ordered Sn0.5Ge0.5C4 [R3m] by GFN1-xTB (tight binding) -> lowest zone-centre optic mode frequency (negative when imaginary) 79.51 cm-1
Cu2CdTiS4 [I-42m], (110)-plane biaxial strain: -2.25% by r²SCAN -> lowest zone-centre optic mode frequency (negative when imaginary) 57.31 cm-1
ordered AlAs0.5Sb0.5 [R3m] by GGA-PBE -> lowest zone-centre optic mode frequency (negative when imaginary) 59.97 cm-1
MoS2, sheet, +3% equibiaxial in-plane strain by LDA -> lowest zone-centre optic mode frequency (negative when imaginary) 280.2 cm-1